compound & symmetry & system & theory & remark & result \\
\hline
cubic InMn$_{2}$Rh & F$\bar{4}$3m & - & r2SCAN & not the ground state & mean density of states in a window of roughly ±0.2 eV centred on E$_{F}$ 0.312 states/eV per atom; ⟨v$_{F}$⟩ 6.558 10⁵ m/s; near-E$_{F}$ spin polarization 31.73 %; largest local spin magnetic moment μ$_{spin}$ 4.065 μ_B \\
trigonal C$_{4}$Sn$_{2}$TiV & P3m1 & - & HSE06 & - & mean density of states in a window of roughly ±0.2 eV centred on E$_{F}$ 0.178 states/eV per atom \\
BaRh2GeAs & I4mm & - & vdW-DF2 & - & mean density of states in a window of roughly ±0.2 eV centred on E$_{F}$ 0.579 states/eV per atom \\
trigonal C$_{2}$Ga$_{2}$HfMo$_{3}$ & P3m1 & - & r2SCAN & - & mean density of states in a window of roughly ±0.2 eV centred on E$_{F}$ 0.426 states/eV per atom \\
L21 Co$_{2}$GaTa & - & (001)-plane biaxial strain: -1.2% & PBEsol & - & mean density of states in a window of roughly ±0.2 eV centred on E$_{F}$ 0.492 states/eV per atom; ⟨v$_{F}$⟩ 2.708 10⁵ m/s; near-E$_{F}$ spin polarization 4.55 %; largest local spin magnetic moment μ$_{spin}$ 0.962 μ_B; strain energy per atom 3.143 meV per atom; mean biaxial stress (tension positive) -2.670 GPa \\
tetragonal IrSi$_{3}$Ti$_{2}$ & P4/mmm & - & HSE06 & - & mean density of states in a window of roughly ±0.2 eV centred on E$_{F}$ 0.398 states/eV per atom \\
tetragonal NbRh & P4/mmm & under +1.2% shear between [100] and [001] & PBEsol & - & mean density of states in a window of roughly ±0.2 eV centred on E$_{F}$ 0.812 states/eV per atom; ⟨v$_{F}$⟩ 6.117 10⁵ m/s; strain energy per atom 0.792 meV per atom; τ 1.374 GPa \\
cubic AlLiRh$_{2}$ & Fm$\bar{3}$m & - & PBEsol & - & mean density of states in a window of roughly ±0.2 eV centred on E$_{F}$ 0.704 states/eV per atom; ⟨v$_{F}$⟩ 5.456 10⁵ m/s \\
α-Cr$_{2}$Ti & - & - & SCAN & - & mean density of states in a window of roughly ±0.2 eV centred on E$_{F}$ 0.500 states/eV per atom \\
L12 HfIr$_{3}$ & - & - & LDA & - & mean density of states in a window of roughly ±0.2 eV centred on E$_{F}$ 0.716 states/eV per atom; ⟨v$_{F}$⟩ 4.968 10⁵ m/s \\
hexagonal Au$_{5}$Cu & P$\bar{6}$2m & - & HSE06 & - & mean density of states in a window of roughly ±0.2 eV centred on E$_{F}$ 0.250 states/eV per atom \\
tetragonal AgBaMg$_{2}$Si & I4mm & - & LDA (VWN) & - & mean density of states in a window of roughly ±0.2 eV centred on E$_{F}$ 0.445 states/eV per atom \\
tetragonal AlRh$_{2}$Si & P4/mmm & - & LDA+SOC & - & mean density of states in a window of roughly ±0.2 eV centred on E$_{F}$ 0.336 states/eV per atom; ⟨v$_{F}$⟩ 5.660 10⁵ m/s \\
orthorhombic CoCuRuW & Pmmm & - & LDA & - & mean density of states in a window of roughly ±0.2 eV centred on E$_{F}$ 0.485 states/eV per atom; ⟨v$_{F}$⟩ 3.279 10⁵ m/s \\
Ta4GaGeC2 & P-6m2 & - & WC & - & mean density of states in a window of roughly ±0.2 eV centred on E$_{F}$ 0.365 states/eV per atom \\
cubic AlBiNb$_{6}$ & Pm$\bar{3}$ & - & PBEsol+SOC & - & mean density of states in a window of roughly ±0.2 eV centred on E$_{F}$ 1.305 states/eV per atom \\
tetragonal Mo$_{2}$Nb & P4/nmm & - & HSE06 & - & mean density of states in a window of roughly ±0.2 eV centred on E$_{F}$ 0.361 states/eV per atom \\
Sc2TeSe & P-6m2 & - & r²SCAN-L & - & mean density of states in a window of roughly ±0.2 eV centred on E$_{F}$ 0.727 states/eV per atom; ⟨v$_{F}$⟩ 2.661 10⁵ m/s; relative energy E$_{rel}$ (reference: P63/mmc structure) 59.11 meV per atom \\
Au3Li & Pm-3m & - & SCAN & - & mean density of states in a window of roughly ±0.2 eV centred on E$_{F}$ 0.299 states/eV per atom; ⟨v$_{F}$⟩ 7.284 10⁵ m/s \\
Mg3Pt2CuGa3 & P-62m & - & PBEsol & doubtful & mean density of states in a window of roughly ±0.2 eV centred on E$_{F}$ 0.394 states/eV per atom \\
hexagonal Lu$_{2}$MgN & P6$_{3}$/mmc & - & r2SCAN & - & mean density of states in a window of roughly ±0.2 eV centred on E$_{F}$ 0.895 states/eV per atom \\
trigonal Hf$_{2}$Se$_{2}$Te$_{4}$Zr & P3m1 & - & HSE06+D3(BJ) & - & mean density of states in a window of roughly ±0.2 eV centred on E$_{F}$ 0.135 states/eV per atom; Hill shear modulus 29.40 GPa; VRH Young's modulus 69.59 GPa; C11 93.58 GPa; C12 14.16 GPa; C13 14.34 GPa \\
trigonal Al$_{3}$CuNiPt & P3m1 & - & r2SCAN & - & mean density of states in a window of roughly ±0.2 eV centred on E$_{F}$ 0.238 states/eV per atom; Drude ħω_p (rms average over x, y and z) 6.077 eV; basal-plane Drude plasma energy ħω_p 6.492 eV; c-axis Drude plasma frequency 5.150 eV; directionally averaged resistivity–mean free path product 12.24 10⁻¹⁶ Ω m²; in-plane ρ$_{0}$ × λ (⊥ c) 10.81 10⁻¹⁶ Ω m² \\
hexagonal B$_{6}$HfTi$_{2}$ & P6/mmm & cell parameters taken from HfZr$_{2}$B$_{6}$ & MS2 & - & mean density of states in a window of roughly ±0.2 eV centred on E$_{F}$ 0.138 states/eV per atom \\
PdNi2Ga & P4/mmm & on the lattice of PdNi2Al & HSE03 & - & mean density of states in a window of roughly ±0.2 eV centred on E$_{F}$ 0.260 states/eV per atom; near-E$_{F}$ spin polarization 1.48 %; largest local spin magnetic moment μ$_{spin}$ 0.763 μ_B \\
VMnAl & I4mm & - & LDA & - & mean density of states in a window of roughly ±0.2 eV centred on E$_{F}$ 0.899 states/eV per atom; ⟨v$_{F}$⟩ 2.333 10⁵ m/s \\
orthorhombic AgTi & Pmma & - & PBEsol & - & mean density of states in a window of roughly ±0.2 eV centred on E$_{F}$ 1.161 states/eV per atom; ⟨v$_{F}$⟩ 3.016 10⁵ m/s; near-E$_{F}$ spin polarization -5.64 %; largest local spin magnetic moment μ$_{spin}$ 0.259 μ_B \\
tetragonal AgAuSc & I4mm & - & SCAN & - & mean density of states in a window of roughly ±0.2 eV centred on E$_{F}$ 0.334 states/eV per atom; ⟨v$_{F}$⟩ 5.853 10⁵ m/s \\
NiAs-type PtSn & P63/mmc & +0.8% biaxial strain in the (11-20) plane & PBEsol & - & mean density of states in a window of roughly ±0.2 eV centred on E$_{F}$ 0.371 states/eV per atom; ⟨v$_{F}$⟩ 9.612 10⁵ m/s; strain energy per atom 1.529 meV per atom; mean biaxial stress (tension positive) 1.512 GPa \\
tetragonal AgFeSb & P4/nmm & - & PBEsol & - & mean density of states in a window of roughly ±0.2 eV centred on E$_{F}$ 0.580 states/eV per atom; near-E$_{F}$ spin polarization -30.30 %; Hill shear modulus 28.56 GPa; VRH Young's modulus 78.20 GPa; C11 141.0 GPa; C12 87.22 GPa \\
tetragonal Ir$_{2}$SnY & I4/mmm & - & r²SCAN+rVV10 & - & mean density of states in a window of roughly ±0.2 eV centred on E$_{F}$ 0.216 states/eV per atom; ⟨v$_{F}$⟩ 9.124 10⁵ m/s \\
cubic V$_{2}$W & Fd$\bar{3}$m & cell parameters taken from TaV$_{2}$ & r2SCAN & - & mean density of states in a window of roughly ±0.2 eV centred on E$_{F}$ 0.519 states/eV per atom \\